r2SCAN + SOC run on ReO3-type CaZrF6 finished: SO split-off energy = 0.032 eV, valence-band spin splitting Δv = 0.00 meV, k-linear spin-splitting coefficient of the valence band = 0.00 eV Å, CB split-off energy = 0.099 eV, CB spin splitting = 0.00 meV
r2SCAN + SOC run on ZnIn2Se2S2 [P1] finished: SO split-off energy = 0.22 eV, valence-band spin splitting Δv = 10 meV, k-linear spin-splitting coefficient of the valence band = 0.29 eV Å, CB spin splitting = 0.00 meV, coefficient α of the linear-in-k spin splitting in the conduction band = 0.20 eV Å
r2SCAN + SOC run on Y4C3 [I-43d] finished: SO split-off energy = 0.022 eV, valence-band spin splitting Δv = 0.00 meV, CB spin splitting = 1 meV
r2SCAN + SOC run on half-Heusler HfNiPb finished: SO split-off energy = 0.031 eV, valence-band spin splitting Δv = 37 meV, CB spin splitting = 14 meV, coefficient α of the linear-in-k spin splitting in the conduction band = 0.34 eV Å
r2SCAN + SOC run on Li2Sc2ZrS6 [C2/m] finished: SO split-off energy = 0.10 eV, valence-band spin splitting Δv = 0.00 meV, k-linear spin-splitting coefficient of the valence band = 0.00 eV Å, CB spin splitting = 0.00 meV, coefficient α of the linear-in-k spin splitting in the conduction band = 0.00 eV Å
r2SCAN + SOC run on CdGeAsP [Cc] finished: SO split-off energy = 0.20 eV, valence-band spin splitting Δv = 8 meV, k-linear spin-splitting coefficient of the valence band = 0.44 eV Å, CB spin splitting = 0.00 meV, coefficient α of the linear-in-k spin splitting in the conduction band = 0.34 eV Å
r2SCAN + SOC run on Ba2SeS [R-3m] finished: SO split-off energy = 0.30 eV, valence-band spin splitting Δv = 0.00 meV, k-linear spin-splitting coefficient of the valence band = 0.00 eV Å, CB spin splitting = 0.00 meV, coefficient α of the linear-in-k spin splitting in the conduction band = 0.00 eV Å
r2SCAN + SOC run on Ca4SbNSe [Cmcm] finished: SO split-off energy = 0.28 eV, valence-band spin splitting Δv = 0.00 meV, k-linear spin-splitting coefficient of the valence band = 0.00 eV Å, CB spin splitting = 0.00 meV, coefficient α of the linear-in-k spin splitting in the conduction band = 0.00 eV Å
r2SCAN + SOC run on Rb2KAlF6 [Fm-3m] finished: SO split-off energy = 0.032 eV, valence-band spin splitting Δv = 0.00 meV, k-linear spin-splitting coefficient of the valence band = 0.00 eV Å, CB spin splitting = 0.00 meV, coefficient α of the linear-in-k spin splitting in the conduction band = 0.00 eV Å
r2SCAN + SOC run on BaCaZnAs2 [Cmc2_1] finished: SO split-off energy = 0.26 eV, valence-band spin splitting Δv = 8 meV, k-linear spin-splitting coefficient of the valence band = 0.38 eV Å, CB spin splitting = 0.00 meV, coefficient α of the linear-in-k spin splitting in the conduction band = 0.05 eV Å
r2SCAN + SOC run on Cu2WTe4 [P-42m] finished: SO split-off energy = 0.33 eV, valence-band spin splitting Δv = 12 meV, k-linear spin-splitting coefficient of the valence band = 0.28 eV Å, CB spin splitting = 100 meV, coefficient α of the linear-in-k spin splitting in the conduction band = 0.58 eV Å
r2SCAN + SOC run on AgCuGa2Te2Se2 [C2] finished: SO split-off energy = 0.39 eV, valence-band spin splitting Δv = 9 meV, k-linear spin-splitting coefficient of the valence band = 0.63 eV Å, CB spin splitting = 3 meV, coefficient α of the linear-in-k spin splitting in the conduction band = 0.40 eV Å
r2SCAN + SOC run on Sr2MgAs2 [Cmc2_1] finished: SO split-off energy = 0.21 eV, valence-band spin splitting Δv = 17 meV, k-linear spin-splitting coefficient of the valence band = 0.43 eV Å, CB spin splitting = 0.00 meV
r2SCAN + SOC run on Sr2TeI2 [P-3m1] finished: SO split-off energy = 0.80 eV, valence-band spin splitting Δv = 0.00 meV, k-linear spin-splitting coefficient of the valence band = 0.00 eV Å, CB spin splitting = 0.00 meV, coefficient α of the linear-in-k spin splitting in the conduction band = 0.00 eV Å
r2SCAN + SOC run on BaSrCa2Se4 [P2/m] finished: SO split-off energy = 0.40 eV, valence-band spin splitting Δv = 0.00 meV, k-linear spin-splitting coefficient of the valence band = 0.00 eV Å, CB spin splitting = 0.00 meV, coefficient α of the linear-in-k spin splitting in the conduction band = 0.00 eV Å
r2SCAN + SOC run on CaLa2Te4 [P2/m] finished: SO split-off energy = 0.75 eV, valence-band spin splitting Δv = 0.00 meV, k-linear spin-splitting coefficient of the valence band = 0.00 eV Å, CB spin splitting = 0.00 meV, coefficient α of the linear-in-k spin splitting in the conduction band = 0.00 eV Å
r2SCAN + SOC run on LiLa3SiS7 [P63] finished: SO split-off energy = 0.14 eV, valence-band spin splitting Δv = 0.00 meV, k-linear spin-splitting coefficient of the valence band = 0.05 eV Å, CB spin splitting = 0.00 meV
r2SCAN + SOC run on K4H3F [Pm-3m] finished: SO split-off energy = 0.00 eV, valence-band spin splitting Δv = 0.00 meV, k-linear spin-splitting coefficient of the valence band = 0.00 eV Å, CB spin splitting = 0.00 meV, coefficient α of the linear-in-k spin splitting in the conduction band = 0.00 eV Å